Simulation summary

DFT-HSE06 gives neutral barium on the manganese site ($\mathrm{Ba_{Mn}}$) in Ba$_2$MnZn$_2$As$_2$O$_2$ (space group I4/mmm) (36 atoms per supercell) a density of states within about 0.4 eV of the Fermi level of 0.095 states/eV per atom, a spin polarisation near the Fermi level of -4.51 %, a net spin moment of the cell of 14.03 μB and a largest spin moment on one atom of 3.871 μB.
DFT-HSE06 predicts that Cd$_2$OS(110) (space group I$\bar{4}$2d) (7.7 Å slab) has a calculated band gap of 2.09 eV.